{"formula": "SiO2 (amorphous, Si-CH3 coverage 4.1 nm⁻²)", "case": "surface Si atom (bonded to 2 O and C, and to O of the adsorbate; 1.8 Å below the adsorbate-free surface's top heavy atom) beside reacted hexafluoroacetylacetone (enol) (turned into C6H5F6O2 (with CH3 from the slab, on Si)), surface coverage 0.69 nm⁻²", "xc": "r2SCAN on r2SCAN+rVV10 geometries", "remark": "one small patch, and a learned potential made the glass; other products may be lower", "atoms-in-molecules (AIM) charge on Si in the ground state [e]": 3.11, "final-state Bader charge of Si, including the core-hole charge [e]": 3.00}
{"formula": "4H-carborundum", "sg": "P63mc, No. 186", "case": "Ni at the C position, Wyckoff 2a site, 4-fold coordinated by Si, mean neighbour distance 1.89 Å", "xc": "r2SCAN with HSE06 band edges", "remark": "this method missed its lab check on levels", "zero-phonon line for electron capture in charge state +2 [eV]": 1.62, "Franck-Condon shift d_FC for capture of an electron by a center of charge +2 [eV]": 0.68, "avg. phonon energy (e⁻ capture at q = +2) [meV]": 46, "classical nonradiative multiphonon (NMP) barrier for electron capture in charge state +2 [eV]": 0.32, "luminescence band width at room temperature for capture of an electron by the defect with charge +2 [eV]": 0.49}